According to r2SCAN+D4, a neutral S-on-P antisite in a sheet of AlPSiS (48-atom cell) (remark: doubtful) has a net spin moment of the cell of 1 μB.

According to DD-RSH-CAM, substitutional arsenic on the carbon site in monoclinic BaCF (C2/m) (1 in 8) (remark: doubtful) has a calculated widest gap near the Fermi level of 2.296 eV.

At the r2SCAN+rVV10 level, substitutional aluminum on the manganese site in tetragonal RbK2Mn2F7 (I4/mmm) (1 in 4) (remark: not the ground state; doubtful: the moment doesn't fit the electron count, so bands are partly filled on this k-mesh) shows a net spin moment of the cell of 14.59 μB and a largest spin moment on one atom of 4.370 μB.

At the vdW-DF level, a neutral magnesium-on-chlorine antisite (next to 2 Mg and 1 Mn) in a sheet of Mg2MnCl6 (27-atom cell) (remark: doubtful) shows an ionization potential of 4.5 eV.

According to vdW-DF-cx, the (11-20) surface of AgCu (R-3m) (6.9 Å film) has a calculated band gap of 0.0 eV.

According to BEEF-vdW, a neutral silicon vacancy defect in hexagonal Sc3Cu4Si2 (P-62m) (27-atom cell) has a density of states within about 0.4 eV of the Fermi level of 0.572 states/eV per atom.

According to PBEsol, trigonal HfZrCSb (P-3m1) has a density of states within about 0.4 eV of the Fermi level of 0.453 states/eV per atom.

According to LDA, a neutral scandium-on-ruthenium antisite in rhombohedral Sc4RuRh2Sn (R-3m) (32-atom cell, from the pure elements) (remark: doubtful: it includes the strain energy of another functional's geometry) has a formation energy of 1.7 eV.

At the HSE06 level, Ag substituting for V (12-fold site) in V5S4 (I4/m) (1 in 15) shows a substitution energy of 4.0 eV.

According to HSE06, substitutional cadmium on the potassium site in orthorhombic KNbO3 (1 in 6) has a substitution energy of 3.5 eV.

At the r2SCAN+rVV10 level, a (001)-oriented surface of orthorhombic Zr6Ru5Pd (Immm) (20.7 Å film) (remark: doubtful: it includes the strain energy of another functional's geometry) shows a surface energy of 2.4 J/m2.

According to PET-OMat-S (machine-learned potential), orthorhombic IrPd5 (Amm2) has a bulk modulus of 184 GPa.